Y2TeS2 (space group #71) by r2SCAN+rVV10 -> Y a-axis RMS displacement at 298 K 0.087 Å, rms displacement u_rms of Y along [010] at T = 298 K 0.087 Å, Y c-axis RMS displacement at 298 K 0.100 Å, Te a-axis RMS displacement at 298 K 0.086 Å, rms displacement u_rms of Te along [010] at T = 298 K 0.304 Å, Te c-axis RMS displacement at 298 K 0.089 Å
Ba3Rh2MoO9 (space group #194) by r²SCAN -> O c-axis RMS displacement at 298 K 0.087 Å, √⟨u_⊥c²⟩ of O at 298 K 0.084 Å
Cu3VSe2S2 (space group #35) by r²SCAN -> Cu a-axis RMS displacement at 298 K 0.112 Å, rms displacement u_rms of Cu along [010] at T = 298 K 0.115 Å, Cu c-axis RMS displacement at 298 K 0.114 Å, V a-axis RMS displacement at 298 K 0.079 Å, rms displacement u_rms of V along [010] at T = 298 K 0.080 Å, V c-axis RMS displacement at 298 K 0.080 Å
ZrSn2O6 (space group #162) by r²SCAN -> Zr c-axis RMS displacement at 298 K 0.055 Å, √⟨u_⊥c²⟩ of Zr at 298 K 0.059 Å, Sn c-axis RMS displacement at 298 K 0.066 Å, √⟨u_⊥c²⟩ of Sn at 298 K 0.052 Å, O c-axis RMS displacement at 298 K 0.073 Å, √⟨u_⊥c²⟩ of O at 298 K 0.070 Å
La2Fe2O3S2 (space group #139) by r²SCAN -> S c-axis RMS displacement at 298 K 0.085 Å, √⟨u_⊥c²⟩ of S at 298 K 0.097 Å
ZrCuGeAs (space group #129) by r²SCAN -> As c-axis RMS displacement at 298 K 0.077 Å, √⟨u_⊥c²⟩ of As at 298 K 0.065 Å
Bi3Te2S (space group #164) by r2SCAN+rVV10 -> Bi c-axis RMS displacement at 298 K 0.141 Å, √⟨u_⊥c²⟩ of Bi at 298 K 0.118 Å, Te c-axis RMS displacement at 298 K 0.111 Å, √⟨u_⊥c²⟩ of Te at 298 K 0.101 Å, S c-axis RMS displacement at 298 K 0.127 Å, √⟨u_⊥c²⟩ of S at 298 K 0.108 Å
Ba2RhTaO6 (space group P63/mmc) by r²SCAN -> O c-axis RMS displacement at 298 K 0.083 Å, √⟨u_⊥c²⟩ of O at 298 K 0.082 Å
Ag2HgGeTe3S (space group Cm) by r2SCAN+rVV10 -> S a-axis RMS displacement at 298 K 0.128 Å, rms displacement u_rms of S along [010] at T = 298 K 0.150 Å, S c-axis RMS displacement at 298 K 0.138 Å
MnAl2TiO6 (space group #146) by r2SCAN+U -> O c-axis RMS displacement at 298 K 0.069 Å, √⟨u_⊥c²⟩ of O at 298 K 0.065 Å
Sr6Te3SeS2 (space group #12) by r2SCAN+rVV10 -> Se a-axis RMS displacement at 298 K 0.098 Å, rms displacement u_rms of Se along [010] at T = 298 K 0.099 Å, Se c-axis RMS displacement at 298 K 0.100 Å, S a-axis RMS displacement at 298 K 0.102 Å, rms displacement u_rms of S along [010] at T = 298 K 0.102 Å, S c-axis RMS displacement at 298 K 0.102 Å
Ag2Zn(CO3)2 (space group R-3) by r²SCAN -> Ag c-axis RMS displacement at 298 K 0.144 Å, √⟨u_⊥c²⟩ of Ag at 298 K 0.123 Å, Zn c-axis RMS displacement at 298 K 0.116 Å, √⟨u_⊥c²⟩ of Zn at 298 K 0.100 Å, C c-axis RMS displacement at 298 K 0.122 Å, √⟨u_⊥c²⟩ of C at 298 K 0.098 Å
CdBeS2 (space group #26) by r²SCAN -> Cd a-axis RMS displacement at 298 K 0.112 Å, rms displacement u_rms of Cd along [010] at T = 298 K 0.104 Å, Cd c-axis RMS displacement at 298 K 0.107 Å, Be a-axis RMS displacement at 298 K 0.106 Å, rms displacement u_rms of Be along [010] at T = 298 K 0.098 Å, Be c-axis RMS displacement at 298 K 0.097 Å
gamma′-gallium selenide by r2SCAN+rVV10 -> Ga c-axis RMS displacement at 298 K 0.117 Å, √⟨u_⊥c²⟩ of Ga at 298 K 0.103 Å, Se c-axis RMS displacement at 298 K 0.120 Å, √⟨u_⊥c²⟩ of Se at 298 K 0.096 Å
Cs2RbV3F12 (space group #2) by r2SCAN+U -> Cs a-axis RMS displacement at 298 K 0.150 Å, rms displacement u_rms of Cs along [010] at T = 298 K 0.163 Å, Cs c-axis RMS displacement at 298 K 0.163 Å, Rb a-axis RMS displacement at 298 K 0.127 Å, rms displacement u_rms of Rb along [010] at T = 298 K 0.127 Å, Rb c-axis RMS displacement at 298 K 0.125 Å
SrMg(SO4)2 (space group #148) by r²SCAN -> Sr c-axis RMS displacement at 298 K 0.120 Å, √⟨u_⊥c²⟩ of Sr at 298 K 0.100 Å, Mg c-axis RMS displacement at 298 K 0.089 Å, √⟨u_⊥c²⟩ of Mg at 298 K 0.083 Å, S c-axis RMS displacement at 298 K 0.081 Å, √⟨u_⊥c²⟩ of S at 298 K 0.072 Å
orthorhombic FeAlO3 by r2SCAN+U -> Fe a-axis RMS displacement at 298 K 0.063 Å, rms displacement u_rms of Fe along [010] at T = 298 K 0.064 Å, Fe c-axis RMS displacement at 298 K 0.064 Å, Al a-axis RMS displacement at 298 K 0.059 Å, rms displacement u_rms of Al along [010] at T = 298 K 0.060 Å, Al c-axis RMS displacement at 298 K 0.062 Å
Sr2InHfO6 (space group #14) by r²SCAN -> Sr a-axis RMS displacement at 298 K 0.092 Å, rms displacement u_rms of Sr along [010] at T = 298 K 0.093 Å, Sr c-axis RMS displacement at 298 K 0.092 Å, In a-axis RMS displacement at 298 K 0.067 Å, rms displacement u_rms of In along [010] at T = 298 K 0.065 Å, In c-axis RMS displacement at 298 K 0.064 Å
chromium(II) bromide (space group #12) by r2SCAN+U+rVV10 -> Cr a-axis RMS displacement at 298 K 0.155 Å, rms displacement u_rms of Cr along [010] at T = 298 K 0.108 Å, Cr c-axis RMS displacement at 298 K 0.161 Å, Br a-axis RMS displacement at 298 K 0.151 Å, rms displacement u_rms of Br along [010] at T = 298 K 0.118 Å, Br c-axis RMS displacement at 298 K 0.146 Å
CuNbO3 (space group #14) by r²SCAN -> O a-axis RMS displacement at 298 K 0.088 Å, rms displacement u_rms of O along [010] at T = 298 K 0.085 Å, O c-axis RMS displacement at 298 K 0.089 Å
Dy2Cu(SO4)2(TeO3)2 (space group P-1) by r²SCAN -> O a-axis RMS displacement at 298 K 0.104 Å, rms displacement u_rms of O along [010] at T = 298 K 0.104 Å, O c-axis RMS displacement at 298 K 0.103 Å
Na3Y2ScSe6 (space group #12) by r2SCAN+rVV10 -> Na a-axis RMS displacement at 298 K 0.139 Å, rms displacement u_rms of Na along [010] at T = 298 K 0.138 Å, Na c-axis RMS displacement at 298 K 0.127 Å, Y a-axis RMS displacement at 298 K 0.086 Å, rms displacement u_rms of Y along [010] at T = 298 K 0.086 Å, Y c-axis RMS displacement at 298 K 0.101 Å
LaCuMnSe3 (space group P21/m) by r²SCAN -> Mn a-axis RMS displacement at 298 K 0.120 Å, rms displacement u_rms of Mn along [010] at T = 298 K 0.123 Å, Mn c-axis RMS displacement at 298 K 0.118 Å, Se a-axis RMS displacement at 298 K 0.101 Å, rms displacement u_rms of Se along [010] at T = 298 K 0.093 Å, Se c-axis RMS displacement at 298 K 0.095 Å
Cd2Sn2As3P (space group #5) by r2SCAN+rVV10 -> Cd a-axis RMS displacement at 298 K 0.136 Å, rms displacement u_rms of Cd along [010] at T = 298 K 0.131 Å, Cd c-axis RMS displacement at 298 K 0.133 Å, Sn a-axis RMS displacement at 298 K 0.103 Å, rms displacement u_rms of Sn along [010] at T = 298 K 0.106 Å, Sn c-axis RMS displacement at 298 K 0.108 Å